formula & symmetry & case & functional & result \\
\hline
YRe$_2$Ga$_2$C & P4/mmm & - & DFT (PBEsol) & lowest zone-centre optic mode frequency (negative when imaginary) 89.33 cm⁻¹ \\
LiScRhAs & F-43m & - & DFT (PBEsol) & lowest zone-centre optic mode frequency (negative when imaginary) 164.4 cm⁻¹; linear birefringence (e-ray index minus o-ray index) 0.000 \\
Cu$_2$SiS$_3$ & Cmc2$_1$ & biaxial ε$_∥$ = -2%, (001) plane & PBE0-1/3 & lowest zone-centre optic mode frequency (negative when imaginary) 68.46 cm⁻¹ \\
Sr$_2$Cd$_2$SiGe & P4mm & - & DFT-LDA & lowest zone-centre optic mode frequency (negative when imaginary) 86.90 cm⁻¹ \\
zinc aluminum selenide & P-42m & - & DFT (PBEsol) & lowest zone-centre optic mode frequency (negative when imaginary) 80.63 cm⁻¹; lattice thermal conductivity (κ$_{xx}$ + κ$_{yy}$ + κ$_{zz}$)/3 at 300 K 9.528 W/(m K); κ$_{lat}$ ⊥ c at 300 K 10.36 W/(m K); κ$_L$ along the c axis at 300 K 7.857 W/(m K); mean phonon thermal conductivity κ$_{ph}$ at 300 K, excluding phonon-isotope scattering 9.983 W/(m K) \\
CsI$_2$ & C2/m & shear strain of +2.25% between the [010] and [100] directions & DFT (PBEsol) & lowest zone-centre optic mode frequency (negative when imaginary) 11.83 cm⁻¹; average ε$_∞$ 4.610; orientationally averaged refractive index in the long-wavelength limit 2.147 \\
Rb3Ag2I5 & Immm & - & SevenNet-l3i5+D3(BJ) (machine-learned potential) & lowest zone-centre optic mode frequency (negative when imaginary) 15.29 cm⁻¹ \\
NiAu$_4$Ag & P4/mmm & - & MACE-MPA-0 (machine-learned potential) & lowest zone-centre optic mode frequency (negative when imaginary) 42.19 cm⁻¹ \\
Ca2PtGaO6 & R-3 & at 12 GPa & MACE-MPA-0 (machine-learned potential) & lowest zone-centre optic mode frequency (negative when imaginary) -44.18 cm⁻¹ \\
Ga$_5$P$_2$AsSb$_2$ & R3m & - & DFT (PBEsol) & lowest zone-centre optic mode frequency (negative when imaginary) 36.24 cm⁻¹ \\
PbZn$_3$S$_2$Se$_2$ & Pm & - & r2SCAN meta-GGA & lowest zone-centre optic mode frequency (negative when imaginary) 34.84 cm⁻¹ \\
Al$_3$PSb$_2$ & I-4m2 & P = 3 GPa & r2SCAN meta-GGA & lowest zone-centre optic mode frequency (negative when imaginary) 60.78 cm⁻¹; lattice thermal conductivity (κ$_{xx}$ + κ$_{yy}$ + κ$_{zz}$)/3 at 300 K 32.40 W/(m K); κ$_{lat}$ ⊥ c at 300 K 35.82 W/(m K); mean phonon thermal conductivity κ$_{ph}$ at 300 K, excluding phonon-isotope scattering 32.95 W/(m K) \\
Ge$_7$C & Amm2 & biaxial ε$_∥$ = -0.8%, (001) plane & r2SCAN meta-GGA & lowest zone-centre optic mode frequency (negative when imaginary) 60.46 cm⁻¹ \\
ZnIr$_2$Sn$_2$ & P-3m1 & - & HSE06 hybrid DFT & lowest zone-centre optic mode frequency (negative when imaginary) 78.41 cm⁻¹ \\
MgSnP$_2$O$_8$ & C2/m & - & DFT (PBEsol) & lowest zone-centre optic mode frequency (negative when imaginary) 143.4 cm⁻¹; average ε$_∞$ 3.107; orientationally averaged refractive index in the long-wavelength limit 1.763 \\
H2HgNCl & Pmma & - & MACE-MPA-0+D3(BJ) (machine-learned potential) & lowest zone-centre optic mode frequency (negative when imaginary) 39.41 cm⁻¹ \\
GaAsS4 & I-4 & - & r2SCAN meta-GGA & lowest zone-centre optic mode frequency (negative when imaginary) 92.25 cm⁻¹; average ε$_∞$ 5.397; orientationally averaged refractive index in the long-wavelength limit 2.323; linear birefringence (e-ray index minus o-ray index) 0.061 \\
Ta2Ir & I4/mmm & - & PET-MAD-S 1.6 (machine-learned potential) & lowest zone-centre optic mode frequency (negative when imaginary) 108.1 cm⁻¹ \\
BaPdIn & P-6m2 & - & PET-MAD-S 1.6 (machine-learned potential) & lowest zone-centre optic mode frequency (negative when imaginary) 65.12 cm⁻¹ \\
MgAgAs-type TiPtGe & - & - & r2SCAN+D3(BJ)-ATM & lowest zone-centre optic mode frequency (negative when imaginary) 200.1 cm⁻¹; average ε$_∞$ 17.32; orientationally averaged refractive index in the long-wavelength limit 4.162; linear birefringence (e-ray index minus o-ray index) 0.000 \\
Zn$_5$S$_4$Te & R3m & P = 4.5 GPa & r2SCAN meta-GGA & lowest zone-centre optic mode frequency (negative when imaginary) 34.67 cm⁻¹ \\
Pb$_5$SSe$_3$Te & I4mm & uniaxially strained by -1.5% along [001] & PET-OMat-S (machine-learned potential) & lowest zone-centre optic mode frequency (negative when imaginary) -54.38 cm⁻¹ \\
CsTlSnF6 & P312 & - & PET-MAD-S 1.6 (machine-learned potential) & lowest zone-centre optic mode frequency (negative when imaginary) -43.08 cm⁻¹ \\
NaTaOCl$_4$ & C2 & - & MACE-MPA-0+D3(BJ) (machine-learned potential) & lowest zone-centre optic mode frequency (negative when imaginary) -60.02 cm⁻¹ \\